DFT results

When Rh$_6$ScP$_4$ [P$\bar{6}$] is calculated with HSE, the density of states within about 0.4 eV of the Fermi energy is 0.330 states/eV per atom.
We ran r²SCAN on a neutral He interstitial defect in HfLaGe$_3$ [P6$_3$/mmc] (30-atom cell) and found that its density of states within about 0.4 eV of the Fermi energy is 0.235 states/eV per atom.
We ran GGA-PBEsol on In substituting for Mo in A15 Mo$_3$Si (1 in 24) and found that its density of states within about 0.4 eV of the Fermi energy is 0.516 states/eV per atom.
When a neutral Pt vacancy (next to 3 Ag and 9 Pt) in AgPt$_3$ [P$\bar{6}$m2] (36-atom cell) is calculated with N12, the density of states within about 0.4 eV of the Fermi energy is 1.155 states/eV per atom.
When Sb substituting for Fe in alpha′-FeCo (1 in 16) is calculated with r²SCAN, the density of states within about 0.4 eV of the Fermi energy is 0.448 states/eV per atom, the near-E$_F$ spin polarization is -40.47 %, the net spin magnetisation per cell is 74.11 Bohr magnetons and the maximum spin magnetic moment on a single atom is 3.137 Bohr magnetons.
When NiCoTaSi$_3$ [R3m] is calculated with HSE (remark: doubtful: the average over energy may be far from the value at the Fermi level itself, and can even change the other way), the density of states within about 0.4 eV of the Fermi energy is 0.147 states/eV per atom.
We ran r²SCAN on a neutral Ge vacancy in NiZr$_4$Ge [I422] (24-atom cell) and found that its density of states within about 0.4 eV of the Fermi energy is 1.115 states/eV per atom.
When Ag substituting for Ni in Ni$_2$ZrSi$_2$ [I4/mmm] (1 in 10) is calculated with DFT-LDA, the density of states within about 0.4 eV of the Fermi energy is 0.555 states/eV per atom.
We ran r²SCAN on a neutral Al vacancy (site 3 of 3) in a sheet of Al$_3$GaN$_3$Sb (32-atom cell) and found that its density of states within about 0.4 eV of the Fermi energy is 0.265 states/eV per atom.
When AlZn$_3$Pt$_4$Sr$_2$ [P$\bar{4}$m2] is calculated with mBEEF, the density of states within about 0.4 eV of the Fermi energy is 0.333 states/eV per atom.
When CdFe$_2$Mn$_2$Ta [C2] is calculated with AM05, the density of states within about 0.4 eV of the Fermi energy is 0.976 states/eV per atom, the near-E$_F$ spin polarization is 23.27 % and the maximum spin magnetic moment on a single atom is 1.402 Bohr magnetons.
When Zr substituting for Sc in AlCuSc$_2$ [P4/mmm] (2.78% Zr) is calculated with GGA-PBEsol, the density of states within about 0.4 eV of the Fermi energy is 0.733 states/eV per atom.